crystal; space group; system; functional; remark; formation energy [eV]
C2 Hf3 N1; I4/mmm; neutral C vacancy, pure-element reservoirs, 30-atom supercell; PBEsol; -; 1.5
Mg1 O3 Zn2; P3m1; neutral Zn self-interstitial, biaxially strained by +0.75% in the (0001) plane ({111} in cubic notation), cell of 24 atoms, elemental reference states; PBE; -; 3.8
Al3 Ga1 N4; C222; neutral N vacancy (next to 2 Al and 2 Ga), biaxially strained by -2.4% in the (110) plane ({100} in cubic notation), cell of 32 atoms, elemental reference states; PBEsol; -; 4.4
RbMnSb; P4/nmm; neutral Sb vacancy, under -1.5% of biaxial strain in the (001) plane (on the ordered crystal's own axes), 24-atom cell, from the pure elements; MACE-MPA-0 (machine-learned potential); -; 2.4
TlBiS2; R-3m; neutral Bi-on-Tl antisite, under +1.5% of biaxial strain in the (0001) plane, 28-atom cell, from the pure elements; PBE; -; 1.1
lautite (CuAsS); -; neutral Ar interstitial, pure-element reservoirs, 24-atom supercell; r²SCAN+SOC; doubtful: it includes the strain energy of another functional's geometry; 3.6
Cl1 Cu3 S3 Te1; Cm; neutral Te vacancy, in-plane strain: +0.5% biaxial, plane: (112̄0), cell size: 32 atoms, μi = μi(pure element); PET-MAD-S 1.6 (machine-learned potential); -; 2.1
Na3Li3Cl4I2; P2/m; neutral Na vacancy (next to 3 Cl and 3 I), 24-atom cell, from the pure elements; PET-OMat-S+D3(BJ) (machine-learned potential); -; 2.9
Ca1 Ge1 Sr1; Pnma; neutral Ge vacancy, pure-element reservoirs, 24-atom supercell; PBE; -; 3.0
Pd1 Se1; P3̄m1; neutral Pd vacancy, 36-site supercell, μ_Pd at the Pd-rich limit; SevenNet-l3i5 (machine-learned potential); -; -0.2
CuAu-type InGaP₂; -; neutral P antisite on the In site, pure-element reservoirs, 32-atom supercell; revPBE; doubtful: it includes the strain energy of another functional's geometry; 2.0
3C-GaP; -; neutral Ga vacancy, 32-site supercell, μ_P at the P-rich limit; revPBE; doubtful: it includes the strain energy of another functional's geometry; 3.3
Al2 Bi1 O6 Sc1; R3; neutral Bi vacancy, pure-element reservoirs, 40-atom supercell; PET-OMat-S (machine-learned potential); -; 4.9
C1 Hf5 N4; R3̄m; neutral Hf vacancy (site 3 of 3), pure-element reservoirs, 30-atom supercell; PET-OMAD-S (machine-learned potential); -; 5.1
Cd8 S1 Se1 Te6; Pmm2; neutral Te vacancy (site 1 of 3), pure-element reservoirs, 32-atom supercell; revPBE; doubtful: it includes the strain energy of another functional's geometry; 2.2
O9 Pb3 Ti2 Zr1; P4mm; neutral Ti vacancy (site 2 of 2), pure-element reservoirs, 30-atom supercell; PBE; -; 12.8
TaNbS2F4; P4/mmm; neutral Nb vacancy, 32-atom cell, from the pure elements; PET-OMAD-S (machine-learned potential); -; 1.8
As2 Ga3 P1; P3m1; neutral As vacancy (site 2 of 2), biaxially strained by +0.5% in the (0001) plane ({111} in cubic notation), cell of 24 atoms, elemental reference states; PBE; -; 2.9
cubic SrTiO₃; -; neutral Sr antisite on the Ti site, pure-element reservoirs, 40-atom supercell; SevenNet-0 (machine-learned potential); -; 9.3
Al1 Ga5 N5 P1; R3; neutral N vacancy (site 1 of 3), pure-element reservoirs, 24-atom supercell; MACE-MPA-0 (machine-learned potential); -; 2.3
S3 Se1 Sn1 Ti1; P3m1; neutral S vacancy (site 1 of 3), pure-element reservoirs, 24-atom supercell; PBE+D3(BJ); -; 2.5
As3 Ga1 In3 P1; Pmm2; neutral As antisite on the In site (site 1 of 3), pure-element reservoirs, 32-atom supercell; PBE; doubtful: it includes the strain energy of another functional's geometry; 1.7
Al5BN6; R3; neutral Al vacancy (site 2 of 3), 48-atom cell, from the pure elements; SevenNet-0 (machine-learned potential); -; 8.5
BaHfCCl; R3m; neutral Cl vacancy, 28-atom cell, from the pure elements; r2SCAN; doubtful: it includes the strain energy of another functional's geometry; 4.3